Calculated properties

formula; symmetry; method; refractive index for light polarized perpendicular to the c axis; n (E ∥ c)
Li2SrSnS4; I-42m; r2SCAN; 2.166; 2.139
SrAgRhF6; P312; r2SCAN; 1.621; 1.539